Simulation summary

[rev-vdW-DF2] Ir(C₂H₄)₂ on the silicon-terminated IrSi(011) surface, Miller index referred to axes b < a < c: net Bader charge on the adsorbate = -0.40 e, work function change on adsorption (one adsorbate per 1.57 nm²) = -0.36 eV, highest harmonic wavenumber of the adsorbate = 3113 cm-1
[RPBE ΔSCF on r²SCAN+rVV10 geometries] half-monolayer (2×1) phase of O in triply coordinated sites on Mo(110), surface Mo atom (bonded to 2 O and 10 Mo, and to S of the adsorbate; 1.1 Å below the adsorbate-free surface's top heavy atom) beside reacted BuSH (split into C4H9S (on Mo) and H (on Mo)), surface coverage 0.89 nm⁻² (remark: its lab check passed, but had no case like this; other products may be lower): core-level Mo 3d5/2 binding energy (from the Fermi level, calibrated to one measured line) = 228.28 eV, core-level Mo 3d5/2 binding-energy shift (relative to the substrate's own line) = 0.39 eV
[ωB97M-V//r²SCAN+rVV10] amorphous SiO₂ surface with an OH density of 4.1 nm⁻², reaction C6H4N3* + H* → benzotriazole at a full inhibitor layer of benzotriazole (bound by benzotriazole + OH* → C6H4N3* + H2O; 2.1 per nm²), 1.45 nm² of surface per supercell (remark: r2SCAN+rVV10 missed its lab check on layers' densities and losses; one patch of a glass that a learned potential made; the saddle covers only part of the step; the slab has a lower form): activation barrier = 1.84 eV
[r²SCAN on r²SCAN+rVV10 geometries] bare GaN(10-10), surface Ga atom (bonded to 3 N, and to Cl of the adsorbate; 0.2 Å below the adsorbate-free surface's top heavy atom) beside reacted SiMe3Cl (split into C2H6ClSi (on Ga and N) and CH3 (on Ga)), coverage 1.01 per nm² (remark: other products may be lower): Bader charge of Ga (ground state) = 1.57 e, Bader charge of Ga (with the core hole, counting its charge) = 1.88 e